First-principles data

gas-phase dissociative ionization e⁻ + Si(O)MeF → SiOF + CH3⁺ + 2 e⁻; B2GP-PLYP-D3(BJ)//ωB97X-D3(BJ) (remark: not checked against measurements); thermochemical threshold at 0 K: 13.48 eV